RbAlTe2 in C2/c, on the lattice of CsAlTe2; r2SCAN+D3(BJ) (remark: without LO-TO splitting); top zone-centre optical mode 357 cm⁻¹
LiBaZnF6 in P312; GGA-PBEsol (remark: without LO-TO splitting); top zone-centre optical mode 442 cm⁻¹
Cu6SnWSe4S4 in Imm2; PET-OMat-S (machine-learned potential) (remark: without LO-TO splitting); top zone-centre optical mode 407 cm⁻¹
Hf3GeO8 in Pmmm; PET-OMAD-S (machine-learned potential) (remark: without LO-TO splitting); top zone-centre optical mode 834 cm⁻¹
Ti2SiC in P4/mmm, uniaxially strained by -0.5% along [100]; r²SCAN (remark: without LO-TO splitting); top zone-centre optical mode 546 cm⁻¹
HgZn4S5 in I-4m2; HSE (remark: without LO-TO splitting); top zone-centre optical mode 330 cm⁻¹
ZrTiTe4 in P2/m, uniaxially strained by -2% along [001]; HSE06+D3(BJ) (remark: without LO-TO splitting); top zone-centre optical mode 286 cm⁻¹
Cr2In in I4/mmm; GGA-PBEsol (remark: without LO-TO splitting); top zone-centre optical mode 353 cm⁻¹
quaternary Heusler MnCoNiSn, ε_biax = +1% in the (001) plane; r²SCAN (remark: without LO-TO splitting); top zone-centre optical mode 233 cm⁻¹
Cd3HgZn2Te6 in P3m1; SevenNet-0+D3(BJ) (machine-learned potential) (remark: without LO-TO splitting); top zone-centre optical mode 169 cm⁻¹
δ-tungsten mononitride, [0001]–[1-100] shear strain: +1.5%; GGA-PBEsol (remark: without LO-TO splitting); top zone-centre optical mode 502 cm⁻¹
Hg3Cd5S5Se3 in P3m1, fixed Hg3Zn5S5Se3 cell; GGA-PBEsol (remark: without LO-TO splitting); top zone-centre optical mode 350 cm⁻¹
Cu4Cd2SiGeS8 in Pm; HSE (remark: without LO-TO splitting); top zone-centre optical mode 518 cm⁻¹
nickel diantimonide in Fm-3m; GGA-PBEsol (remark: without LO-TO splitting); top zone-centre optical mode 136 cm⁻¹
GaBiO4 in Cmmm, [100]–[001] shear strain: +4.5%; MACE-MPA-0 (machine-learned potential) (remark: without LO-TO splitting); top zone-centre optical mode 603 cm⁻¹
Sn2Ge3SeTe4 in Imm2; r²SCAN (remark: without LO-TO splitting); top zone-centre optical mode 179 cm⁻¹